First-principles data

| Formula | System | Theory | Remark | Result |
|---|---|---|---|---|
| a-HfO2 with an OH site density of 6.7 sites/nm² | reaction O-H* + Hf(MeCp)2Me(OMe) → O-Hf(MeCp)2(OMe)* + CH4 (Hf(MeCp)2Me(OMe) = methoxo(methyl)bis(methylcyclopentadienyl)hafnium) at a full inhibitor layer of ethanol (bound by EtOH + OH* → C2H5O* + H2O; 5.9 per nm²), 10 Pa gas pressure, 1.19 nm² cell | transition-state theory on r2SCAN+rVV10 | not checked against measurements; a higher saddle may lie on the way; a surface atom is drawn up, over an unknown barrier; an unconfirmed saddle; one patch of a glass that a learned potential made; with estimated vibrations | log10 of the prefactor of the reaction from the adsorbed state in s⁻¹ (250 °C) 10.1; log10 of the rate constant of the reaction from the adsorbed state in s⁻¹ (250 °C) -21.6 |
| clean (110) surface of tungsten | reaction [C3H2N2]H* + MoCl5 → [C3H2N2]MoCl4* + HCl at a full inhibitor layer of imidazole (bound by imidazole → C3H3N2* + ½ H2; 6.1 per nm²), 10 Pa gas pressure, 1.48 nm² cell | transition-state theory on r2SCAN+rVV10 | not checked against measurements; each molecule is taken to wait as the bound ion; from a constrained structure, not a true saddle; with estimated vibrations | log10 of the reverse rate constant in s⁻¹ (400 °C) 7.0; log10 of the reaction probability per collision (400 °C) 0.0 |
| clean TiN(100) | reaction [CH3O]* + Ru(PhEt)(Et-chd) → [CH3O]Ru(PhEt)* + Et-chd (Ru(PhEt)(Et-chd) = (1-ethyl-1,4-cyclohexadiene)(ethylbenzene)ruthenium) at a full inhibitor layer of trimethoxy(propyl)silane (bound by Si(nPr)(OMe)3 → SiC5H13O2* + CH3O*; 1.7 per nm²), less one molecule per cell,, 10 Pa gas pressure, 1.78 nm² cell | transition-state theory on r2SCAN+rVV10 | not checked against measurements; a spectator ligand has slipped on or left its metal; from a constrained structure, not a true saddle; the separated products may be too high; with estimated vibrations | log10 of the net rate per site in s⁻¹, ignoring competing reactions (350 °C) -16.0 |
| a-SiO2 with an OH site density of 4.1 sites/nm² | reaction O-H* + AlHMe2 → O-AlHMe* + CH4 (AlHMe2 = hydridodimethylaluminium) at a full inhibitor layer of (dimethylamino)trimethylsilane (bound by SiMe3(NMe2) + H* → SiC3H9* + C2H7N; 2.8 per nm²), less one molecule per cell,, supercell area of 1.45 nm² | optB88-vdW//r2SCAN+rVV10 | not checked against measurements; one patch of a glass that a learned potential made; the slab has a lower form | transition-state energy (relative to the separated reactants) -0.33 eV; activation barrier (from the adsorbed state) 0.67 eV; shift of the transition-state energy by the inhibitor (inhibited less uninhibited surface, each at its best site) 0.59 eV; reaction energy (from the separated reactants to the adsorbed products) -2.70 eV; reaction energy (from the separated reactants to the separated products) -2.43 eV |